DFT results

[r2SCAN+rVV10] ordered SrAgSb0.5P0.5 (P-6m2, hexagonal), at 600 kelvin: phonon frequency below which 50% of the heat is carried = 37 cm-1, phonon frequency below which 90% of the heat is carried = 118 cm-1
[DFT-r2SCAN] LaOS (Cmce, orthorhombic), at 600 kelvin: phonon frequency below which 50% of the heat is carried = 61 cm-1, phonon frequency below which 90% of the heat is carried = 303 cm-1
[r2SCAN+rVV10] Bi2S3 (R-3m, rhombohedral), at 300 kelvin: phonon frequency below which 50% of the heat is carried = 32 cm-1, phonon frequency below which 90% of the heat is carried = 143 cm-1
[DFT-r2SCAN] Ca3Al2As4 (Pnnm, orthorhombic), at 600 kelvin: phonon frequency below which 50% of the heat is carried = 61 cm-1, phonon frequency below which 90% of the heat is carried = 159 cm-1
[DFT-r2SCAN] CaBi2Ta2O9 (Cmc21, orthorhombic), at 300 kelvin: phonon frequency below which 50% of the heat is carried = 108 cm-1, phonon frequency below which 90% of the heat is carried = 436 cm-1
[DFT-r2SCAN] ferroselite (FeSe2), at 600 kelvin: phonon frequency below which 50% of the heat is carried = 120 cm-1, phonon frequency below which 90% of the heat is carried = 202 cm-1
[r2SCAN+U] Sr6YMn(BO3)6 (P-1, triclinic), at 600 kelvin: phonon frequency below which 50% of the heat is carried = 57 cm-1, phonon frequency below which 90% of the heat is carried = 176 cm-1
[DFT-r2SCAN] PdAlCrO6 (P42nm, tetragonal), at 300 kelvin: phonon frequency below which 50% of the heat is carried = 95 cm-1, phonon frequency below which 90% of the heat is carried = 209 cm-1
[DFT-r2SCAN] Sr6TaO8 (Fm-3m, cubic), at 300 kelvin: phonon frequency below which 50% of the heat is carried = 46 cm-1, phonon frequency below which 90% of the heat is carried = 216 cm-1
[r2SCAN+rVV10] ordered CuGaTe1.5S0.5 (C2, monoclinic), at 600 kelvin: phonon frequency below which 50% of the heat is carried = 37 cm-1, phonon frequency below which 90% of the heat is carried = 71 cm-1
[DFT-r2SCAN] titanite (CaTiSiO5) (C2/c, monoclinic), at 300 kelvin: phonon frequency below which 50% of the heat is carried = 127 cm-1, phonon frequency below which 90% of the heat is carried = 435 cm-1
[DFT-r2SCAN] BaBi2O6 (P-31m), at 300 K: phonon frequency below which 50% of the heat is carried = 49 cm-1, phonon frequency below which 90% of the heat is carried = 196 cm-1
[r2SCAN+rVV10] BaAsS3 (P21/c, monoclinic), at 300 kelvin: phonon frequency below which 50% of the heat is carried = 26 cm-1, phonon frequency below which 90% of the heat is carried = 61 cm-1
[r2SCAN+U] betaI-Li2CoSiO4, at 600 kelvin: phonon frequency below which 50% of the heat is carried = 69 cm-1, phonon frequency below which 90% of the heat is carried = 123 cm-1
[r2SCAN+rVV10] BaSrMgAsP (Cmc21, orthorhombic), at 300 kelvin: phonon frequency below which 50% of the heat is carried = 42 cm-1, phonon frequency below which 90% of the heat is carried = 127 cm-1
[DFT-r2SCAN] Ti3GeO8 (C222), at 300 K: phonon frequency below which 50% of the heat is carried = 87 cm-1, phonon frequency below which 90% of the heat is carried = 250 cm-1
[r2SCAN+rVV10] Er2MgSe4 spinel, at 600 kelvin: phonon frequency below which 50% of the heat is carried = 28 cm-1, phonon frequency below which 90% of the heat is carried = 79 cm-1
[r2SCAN+U] Ba3MnSb2O9 (P-3m1, trigonal), at 300 kelvin: phonon frequency below which 50% of the heat is carried = 63 cm-1, phonon frequency below which 90% of the heat is carried = 209 cm-1
[DFT-r2SCAN] Dy2OS2 (P21/c, monoclinic), at 300 kelvin: phonon frequency below which 50% of the heat is carried = 44 cm-1, phonon frequency below which 90% of the heat is carried = 129 cm-1
[DFT-r2SCAN] PbAlIO6 (P312, trigonal), at 300 kelvin: phonon frequency below which 50% of the heat is carried = 89 cm-1, phonon frequency below which 90% of the heat is carried = 288 cm-1
[DFT-r2SCAN] BaSrSi (Pnma, orthorhombic), at 600 kelvin: phonon frequency below which 50% of the heat is carried = 32 cm-1, phonon frequency below which 90% of the heat is carried = 116 cm-1
[DFT-r2SCAN] CaMgGe2O6 (C2/c, monoclinic), at 300 kelvin: phonon frequency below which 50% of the heat is carried = 85 cm-1, phonon frequency below which 90% of the heat is carried = 284 cm-1
[DFT-r2SCAN] CaCuO2 (Cmmm, orthorhombic), at 600 kelvin: phonon frequency below which 50% of the heat is carried = 115 cm-1, phonon frequency below which 90% of the heat is carried = 333 cm-1
[DFT-r2SCAN] BaLa2O4 (Fd-3m, cubic), at 300 kelvin: phonon frequency below which 50% of the heat is carried = 38 cm-1, phonon frequency below which 90% of the heat is carried = 109 cm-1